DFT-r2SCAN gives Ca$_{2}$HfTiN$_{4}$ in P2/m an electrons per atom (filled shells, Hf 5d) of 2.0, a band centre from the valence band top (filled shells, Hf 5d) of -3.20 eV, an electrons per atom (filled shells, Ti 3d) of 2.2, a band centre from the valence band top (filled shells, Ti 3d) of -2.91 eV, an electrons per atom (filled shells, N 2p) of 4.4 and a band centre from the valence band top (filled shells, N 2p) of -2.51 eV. DFT-r2SCAN gives KNiPuS$_{3}$ in Cmcm an electrons per atom (filled shells, K 3p) of 6.0, a band centre from the valence band top (filled shells, K 3p) of -14.10 eV, an electrons per atom (filled shells, Ni 3d) of 8.6, a band centre from the valence band top (filled shells, Ni 3d) of -2.09 eV, an electrons per atom (filled shells, Pu 6d) of 2.5 and an electrons per atom (filled shells, Pu 5f) of 5.2. r2SCAN+rVV10 gives BiSb2 in P-3m1 an electrons per atom (filled shells, Bi 6s) of 1.9, a band centre from the Fermi level (filled shells, Bi 6s) of -11.16 eV, an electrons per atom (filled shells, Bi 6p) of 3.1, a band centre from the Fermi level (filled shells, Bi 6p) of -3.09 eV, an electrons per atom (filled shells, Sb 5s) of 1.8 and a band centre from the Fermi level (filled shells, Sb 5s) of -9.34 eV. DFT-r2SCAN predicts that AuZn$_{2}$ in Cmcm has an electrons per atom (filled shells, Au 5d) of 9.8, a band centre from the Fermi level (filled shells, Au 5d) of -5.21 eV, an electrons per atom (filled shells, Zn 3d) of 10 and a band centre from the Fermi level (filled shells, Zn 3d) of -7.83 eV. r2SCAN+U+rVV10 predicts that Co$_{2}$MnO$_{6}$ in P$\bar{1}$ has an electrons per atom (filled shells, Co 3d) of 6.9, a band centre from the valence band top (filled shells, Co 3d) of -3.52 eV, an electrons per atom (filled shells, Mn 3d) of 4.8, a band centre from the valence band top (filled shells, Mn 3d) of -3.72 eV, an electrons per atom (filled shells, O 2p) of 4.8 and a band centre from the valence band top (filled shells, O 2p) of -2.92 eV. DFT-r2SCAN gives Y$_{6}$MnSn$_{2}$S$_{14}$ in P3 an electrons per atom (filled shells, Y 4d) of 1.7, an electrons per atom (filled shells, Mn 3d) of 5.3, a band centre from the valence band top (filled shells, Mn 3d) of -2.56 eV, an electrons per atom (filled shells, Sn 5s) of 1.2, a band centre from the valence band top (filled shells, Sn 5s) of -8.92 eV and an electrons per atom (filled shells, Sn 5p) of 1.9. DFT-r2SCAN gives ErCu₄Ag in F4̄3m, no. 216 an electrons per atom (filled shells, Er 5d) of 2.6, a band centre from the Fermi level (filled shells, Er 5d) of -2.76 eV, an electrons per atom (filled shells, Cu 3d) of 9.7, a band centre from the Fermi level (filled shells, Cu 3d) of -3.14 eV, an electrons per atom (filled shells, Ag 4d) of 9.8 and a band centre from the Fermi level (filled shells, Ag 4d) of -5.15 eV. r2SCAN+rVV10 predicts that C$_{7}$H$_{17}$NO$_{2}$Si in P2$_{1}$ has an electrons per atom (filled shells, N 2p) of 4.0, a band centre from the valence band top (filled shells, N 2p) of -6.87 eV, an electrons per atom (filled shells, H 1s) of 0.7, a band centre from the valence band top (filled shells, H 1s) of -5.45 eV, an electrons per atom (filled shells, Si 3p) of 1.9 and a band centre from the valence band top (filled shells, Si 3p) of -3.74 eV. r2SCAN+rVV10 predicts that Fr$_{3}$PaSe$_{4}$ in Cmmm has an electrons per atom (filled shells, Pa 6d) of 2.7, an electrons per atom (filled shells, Pa 5f) of 1.7, a band centre from the valence band top (filled shells, Pa 5f) of -1.00 eV, an electrons per atom (filled shells, Se 4p) of 4.7 and a band centre from the valence band top (filled shells, Se 4p) of -1.47 eV. DFT-r2SCAN gives Nb3W2Mo2 in R-3m an electrons per atom (filled shells, Nb 4d) of 4.2, a band centre from the Fermi level (filled shells, Nb 4d) of -2.13 eV, an electrons per atom (filled shells, W 5d) of 4.8, a band centre from the Fermi level (filled shells, W 5d) of -2.34 eV, an electrons per atom (filled shells, Mo 4d) of 5.2 and a band centre from the Fermi level (filled shells, Mo 4d) of -2.30 eV. DFT-r2SCAN gives La$_{5}$In$_{2}$Sn$_{2}$ in Cmce an electrons per atom (filled shells, In 5p) of 2.2, a band centre from the Fermi level (filled shells, In 5p) of -0.91 eV, an electrons per atom (filled shells, Sn 5s) of 1.3, a band centre from the Fermi level (filled shells, Sn 5s) of -7.07 eV, an electrons per atom (filled shells, Sn 5p) of 2.9 and a band centre from the Fermi level (filled shells, Sn 5p) of -1.76 eV. DFT-r2SCAN gives Sc$_{3}$Pd$_{4}$Zn in R$\bar{3}$m an electrons per atom (filled shells, Sc 3d) of 1.8, a band centre from the Fermi level (filled shells, Sc 3d) of -2.56 eV, an electrons per atom (filled shells, Pd 4d) of 9.3, a band centre from the Fermi level (filled shells, Pd 4d) of -3.62 eV, an electrons per atom (filled shells, Zn 3d) of 10 and a band centre from the Fermi level (filled shells, Zn 3d) of -7.28 eV. DFT-r2SCAN gives La$_{5}$Ta$_{2}$O$_{12}$ in C2/m an electrons per atom (filled shells, La 5d) of 1.1, a band centre from the valence band top (filled shells, La 5d) of -4.84 eV, an electrons per atom (filled shells, La 4f) of 0.2, a band centre from the valence band top (filled shells, La 4f) of -3.93 eV, an electrons per atom (filled shells, Ta 5d) of 2.5 and a band centre from the valence band top (filled shells, Ta 5d) of -5.88 eV. DFT-r2SCAN predicts that K5Pb24 in I-43m has an electrons per atom (filled shells, K 3p) of 6.0, a band centre from the Fermi level (filled shells, K 3p) of -15.58 eV, an electrons per atom (filled shells, Pb 6s) of 1.8, a band centre from the Fermi level (filled shells, Pb 6s) of -8.31 eV, an electrons per atom (filled shells, Pb 6p) of 2.3 and a band centre from the Fermi level (filled shells, Pb 6p) of -2.45 eV. DFT-r2SCAN predicts that Mg$_{2}$Pd$_{2}$Zn$_{15}$ in R$\bar{3}$m has an electrons per atom (filled shells, Pd 4d) of 9.6, a band centre from the Fermi level (filled shells, Pd 4d) of -3.32 eV, an electrons per atom (filled shells, Zn 3d) of 10 and a band centre from the Fermi level (filled shells, Zn 3d) of -8.03 eV. r2SCAN+rVV10 gives FrYHgSe3 in Cmcm an electrons per atom (filled shells, Y 4d) of 1.8, an electrons per atom (filled shells, Hg 5d) of 9.9, a band centre from the valence band top (filled shells, Hg 5d) of -6.67 eV, an electrons per atom (filled shells, Se 4p) of 4.9 and a band centre from the valence band top (filled shells, Se 4p) of -1.76 eV. DFT-r2SCAN predicts that Rb$_{2}$SnF$_{8}$ in C2/m has an electrons per atom (filled shells, F 2p) of 5.5 and a band centre from the valence band top (filled shells, F 2p) of -1.25 eV. r2SCAN+U predicts that InPuF$_{6}$ in Fm$\bar{3}$m has an electrons per atom (filled shells, Pu 5f) of 5.2, a band centre from the valence band top (filled shells, Pu 5f) of -0.41 eV, an electrons per atom (filled shells, F 2p) of 5.5 and a band centre from the valence band top (filled shells, F 2p) of -5.19 eV. DFT-r2SCAN gives CaRuO$_{4}$ in I4$_{1}$/amd an electrons per atom (filled shells, Ru 4d) of 5.4, a band centre from the valence band top (filled shells, Ru 4d) of -5.84 eV, an electrons per atom (filled shells, O 2p) of 4.8 and a band centre from the valence band top (filled shells, O 2p) of -3.93 eV. DFT-r2SCAN predicts that NaZnSb in P4/nmm has an electrons per atom (filled shells, Zn 3d) of 10, a band centre from the Fermi level (filled shells, Zn 3d) of -7.64 eV, an electrons per atom (filled shells, Sb 5s) of 1.8, a band centre from the Fermi level (filled shells, Sb 5s) of -9.33 eV, an electrons per atom (filled shells, Sb 5p) of 4.6 and a band centre from the Fermi level (filled shells, Sb 5p) of -2.51 eV. DFT-r2SCAN predicts that TiMo2Ge6 in C222 has an electrons per atom (filled shells, Ti 3d) of 3.1, a band centre from the Fermi level (filled shells, Ti 3d) of -2.12 eV, an electrons per atom (filled shells, Mo 4d) of 5.5, a band centre from the Fermi level (filled shells, Mo 4d) of -2.81 eV, an electrons per atom (filled shells, Ge 4s) of 1.3 and a band centre from the Fermi level (filled shells, Ge 4s) of -9.13 eV. r2SCAN+U gives Fe$_{2}$Al$_{4}$Si$_{5}$O$_{18}$ in Cccm an electrons per atom (filled shells, O 2p) of 5.2 and a band centre from the valence band top (filled shells, O 2p) of -4.38 eV. r2SCAN+rVV10 predicts that C$_{7}$H$_{8}$MnO$_{7}$ in P3$_{2}$21 has an electrons per atom (filled shells, O 2p) of 4.7 and a band centre from the valence band top (filled shells, O 2p) of -5.79 eV. r2SCAN+rVV10 gives ferroelectric (NH$_{4}$)$_{2}$SO$_{4}$ an electrons per atom (filled shells, O 2p) of 4.9 and a band centre from the valence band top (filled shells, O 2p) of -2.31 eV.